First-principles data

monoclinic HfSn4S9Se (Cm) by r²SCAN+D3(BJ) (remark: doubtful) -> electron band mass 0.83 m_0
orthorhombic CuGeO3 (Pmma), Ni substituting for Ge, 1 in 6 by r²SCAN+rVV10 (remark: not the ground state; doubtful) -> a 8.242 angstrom, unit-cell parameter b 2.932 angstrom, unit-cell edge length c 4.752 angstrom, average bond length at the dopant site (4 nearest neighbors) 1.835 angstrom, relative change in volume per atom -1.413 %
cubic Hg3PbTe4 (Pm-3m) by r²SCAN (remark: doubtful: the cell and its end members may not have kept one structure) -> E_mix (ref. PbTe and HgTe, both Fm-3m) 38.91 meV atom⁻¹
rhombohedral Cu7Al6 (R-3m), Pd substitutional on Cu (12-fold site), substitution level 1/28 by r²SCAN (remark: doubtful) -> near-Fermi-level density of states (DOS, window half-width ≈ 0.4 eV) 0.287 states/eV per atom
tetragonal NiAg2Cu4 (I4mm), (100) surface, thickness t = 6.9 Å by EAM (force field) (remark: doubtful: the cells may differ in a second way, such as a distortion that only some of them made, so their differences needn't come from the stated change) -> surface energy per unit area 1.46 J/m^2
2H-WTe2 (P63/mmc), Zr substitutional on W, substitution level 1/8 by LDA -> calculated E_LUMO − E_HOMO 0.000 eV
trigonal MgZn2O3 (P-3m1), (11-20) surface, thickness t = 9.0 Å by HSE06 -> mean NN distance 2.028 angstrom, height difference between the highest and lowest nuclei in the film 7.453 angstrom, minimum interatomic distance 1.980 angstrom
monoclinic InRhBr6 (C2), two-dimensional crystal, 2 monolayers by HSE06+D3 -> conduction band minimum below the vacuum level 4.35 eV
monoclinic Ca3Pt6PdB2 (C2/m), Cu substitutional on Pt, substitution level 1/18 by r²SCAN -> substitutional energy 1.10 eV
tetragonal NiPdTl12 (I4/mmm) by HSE06 -> formation energy from the elements 0.02 eV/atom
triclinic Ti6CN2O3 (P-1), neutral antisite C on the N sublattice, cell size N_atoms = 36 by r²SCAN+rVV10 -> near-Fermi-level density of states (DOS, window half-width ≈ 0.4 eV) 0.397 states/eV per atom
tetragonal SrMgPt2Sn (I-4m2) by r²SCAN -> near-Fermi-level density of states (DOS, window half-width ≈ 0.4 eV) 0.445 states/eV per atom
orthorhombic MgRhIn2 (Cmcm) by MS-PBEl -> near-Fermi-level density of states (DOS, window half-width ≈ 0.2 eV) 0.350 states/eV per atom
WMo2AlN4 (P3m1) by r²SCAN+SOC (remark: doubtful: it includes the strain energy of another functional's geometry) -> formation energy from the elements -0.49 eV/atom
monoclinic ordered CdSe0.5S0.25Te0.25 (Cm) by LAK -> harmonic average of the effective mass of holes over crystal directions 0.331 m_0
Nb6RhAu (Pm-3), neutral Nb-on-Rh antisite, 32-atom cell by HSE06 -> near-Fermi-level density of states (DOS, window half-width ≈ 0.4 eV) 0.666 states/eV per atom
monoclinic ordered GeSe0.5Te0.5 (Cm), (010) surface, thickness t = 4.0 Å by HSE06 -> calculated VBM–CBM gap 1.42 eV
tetragonal LaBiO2Te (I4mm), (100) surface, thickness t = 6.1 Å by r²SCAN+D4 -> conduction band minimum below the vacuum level 4.22 eV
Ru5Co (R32), (10-10) surface, 6.6 Å film by HSE06 (remark: doubtful: it includes the strain energy of another functional's geometry) -> surface energy per unit area 2.33 J/m^2
hexagonal NaBeP (P63/mmc), (11-20) surface, thickness t = 9.2 Å by r²SCAN+D4 (remark: doubtful: it includes the strain energy of another functional's geometry) -> surface energy per unit area 1.06 J/m^2
HfZr2NbZn8 (Cm) by PBEsol -> near-Fermi-level density of states (DOS, window half-width ≈ 0.4 eV) 0.895 states/eV per atom
2H-NbSe2, Sc substitutional on Nb, 25% Sc substitution by LDA -> near-Fermi-level density of states (DOS, window half-width ≈ 0.4 eV) 0.778 states/eV per atom
rhombohedral La5Y3Sb8 (R-3m), neutral La monovacancy (site 3 of 3), 32-atom supercell, elemental reference states by BLYP (remark: doubtful: it includes the strain energy of another functional's geometry) -> formation energy 4.79 eV
trigonal AgAl5 (P3m1), neutral Al monovacancy (site 2 of 10), 48-atom supercell, Al-rich conditions by HSE06 (remark: doubtful: it includes the strain energy of another functional's geometry) -> formation energy 0.37 eV